First-principles data

- 4H-SiC, Sc_Si-P_C complex, 4H polytype, charge +1, spin 1/2, on the quasi-cubic site of C and the quasi-cubic site of Si, about Cs symmetry, nucleus: Si with 4 C at 1.84 to 1.94 Å, 1.91 Å from the atom with the most spin: r²SCAN on HSE06 geometries (remark: the isotropic part lacks core polarization) A_iso(²⁹Si) 19.5 MHz, A_dip(²⁹Si) (A∥ = A_iso + 2A_dip) 0.54 MHz
- Si, Te_Si-Bi_Si complex, charge 0, spin 1/2, about C3v symmetry, nucleus: Si with 3 Si at 2.33 to 2.34 Å and 1 Te at 2.58 Å, with the most spin, mean of 3 alike: DD-PBE0 on HSE06 geometries (remark: probably depends on the cell's size; the isotropic part lacks core polarization) A_iso(²⁹Si) -8.15 MHz, A_dip(²⁹Si) (A∥ = A_iso + 2A_dip) -9.12 MHz
- beta-Si3N4 in P6_3/m, no. 176, Hf_Si-Hf_Si complex, charge -1, spin 1/2, about C1 symmetry, nucleus: Si with 4 N at 1.67 to 1.77 Å, 3.07 Å from the atom with the most spin: r²SCAN on HSE06 geometries (remark: the isotropic part lacks core polarization) A_iso(²⁹Si) -21.0 MHz, A_dip(²⁹Si) (A∥ = A_iso + 2A_dip) -1.90 MHz
- orthorhombic Si2N2O in Cmc2_1, no. 36, point defect Co_Si, charge -2, spin 3/2, about C1 symmetry, nucleus: Si with 1 O at 1.64 Å and 3 N at 1.65 to 1.75 Å, 3.16 Å from the atom with the most spin: DFT-HSE06 (remark: the isotropic part lacks core polarization) A_iso(²⁹Si) -0.83 MHz, A_dip(²⁹Si) (A∥ = A_iso + 2A_dip) -0.37 MHz
- zinc-blende Si0.5Ge0.5, point defect Mn_i, an ordered alloy, charge +2, spin 5/2, about Td symmetry, nucleus: Si with 4 Ge at 2.40 Å, 6.07 Å from the atom with the most spin, mean of 12 alike: DD-PBE0 on HSE06 geometries (remark: the isotropic part lacks core polarization) A_iso(²⁹Si) -0.35 MHz, A_dip(²⁹Si) (A∥ = A_iso + 2A_dip) -0.23 MHz
- cubic BN in F-43m, no. 216, V_B-Si_B complex, charge 0, spin 1, about Cs symmetry, nucleus: Si with 4 N at 1.62 to 1.72 Å, part of the defect, 4.0 Å from the atom with the most spin: r²SCAN on HSE06 geometries (remark: the isotropic part lacks core polarization) A_iso(²⁹Si) -0.66 MHz, A_dip(²⁹Si) (A∥ = A_iso + 2A_dip) 0.28 MHz
- zircon (ZrSiO4), point defect N_O, charge +2, spin 1/2, about C1 symmetry, nucleus: Si with 3 O at 1.59 to 1.60 Å and 1 N at 1.83 Å, 1.83 Å from the atom with the most spin: DD-PBE0 on HSE06 geometries (remark: a lower, rearranged state exists; the isotropic part lacks core polarization) A_iso(²⁹Si) 22.4 MHz, A_dip(²⁹Si) (A∥ = A_iso + 2A_dip) 0.12 MHz
- ferroelectric orthorhombic HfO2, O_i-Si_Hf complex, charge +1, spin 1/2, about C1 symmetry, nucleus: Si with 6 O at 1.72 to 1.89 Å, part of the defect, 1.81 Å from the atom with the most spin: PBEsol on HSE06 geometries (remark: the electron may be partly the host's own; the isotropic part lacks core polarization) A_iso(²⁹Si) 13.4 MHz, A_dip(²⁹Si) (A∥ = A_iso + 2A_dip) -0.78 MHz
- alpha-quartz SiO2 in P3221, Ge on Si's site next to Mg on Si's site, charge -1, spin 1/2, about C1 symmetry, nucleus: Si with 4 O at 1.61 to 1.62 Å, 5.78 Å from the atom with the most spin: DD-PBE0 on HSE06 geometries (remark: HSE06, which gave the structure, may spread the hole too far; the isotropic part lacks core polarization) A_iso(²⁹Si) 0.70 MHz, A_dip(²⁹Si) (A∥ = A_iso + 2A_dip) -0.17 MHz
- HfSiO4 in I41/amd, Si on Hf's site next to Y on Hf's site, charge 0, spin 1/2, about Cs symmetry, nucleus: Si with 5 O at 1.72 to 1.83 Å and 1 Si at 2.51 Å, part of the defect, 2.72 Å from the atom with the most spin: DD-PBE0 on HSE06 geometries (remark: a lower, rearranged state exists; the isotropic part lacks core polarization) A_iso(²⁹Si) 0.12 MHz, A_dip(²⁹Si) (A∥ = A_iso + 2A_dip) -0.55 MHz